Formula; Space group; Case; Theory; Remark; Result; experimental value
MoSn2; P6422; -; MACE-MPA-0 (machine-learned potential); -; "Voigt–Reuss–Hill shear modulus 50.06 GPa; modulus of elasticity (Hill average) 127.8 GPa; elastic constant C11 140.8 GPa; elastic constant C12 43.66 GPa; elastic constant C13 74.13 GPa; elastic constant C33 234.7 GPa"; -
PtAl2; Fm-3m; lattice fixed to that of PtIn2; PBEsol; -; frequency of the lowest Γ-point optical mode (negative values denote imaginary frequencies) 113.9 cm⁻¹; -
Ag2SO4; Fddd; lattice fixed to that of Na2SO4; B3LYP; -; calculated minimum direct band gap 3.461 eV; -
Sc2AlN3; P-3m1; -; PBE; doubtful: it includes the strain energy of another functional's geometry; enthalpy of formation -1.60 eV atom⁻¹; -
AsSbSeTe2; -; two-dimensional structure; HSE06; -; E_vac − E_CBM 4.25 eV; -
ordered WS1.5Se0.5; Pmm2; -; PET-OMAD-S+D3(BJ) (machine-learned potential); -; atomic volume 17.1 Å³/atom; -
Ge2SnSe2Te; Imm2; -; PBEsol; -; "lattice parameter along the a axis 4.084 Å; cell length b 5.819 Å; c-axis length 12.55 Å; density ρ 6.120 g/cc; mean distance to the closest neighbouring atom 2.765 Å; shortest bond length from Te to its first coordination sphere 2.795 Å"; -
LiNbO3-type TiFeO3; -; under uniaxial strain of +2.4% in the [0001] direction; PBE; -; "largest local magnetic moment (spin contribution) 3.289 Bohr magnetons; strain energy per atom 3.046 meV/atom; applied uniaxial stress (σ > 0 for tension) 3.756 GPa"; unstrained TiFeO3 (R-3): ordered moment 4 μB (for Fe, approximate, neutron diffraction)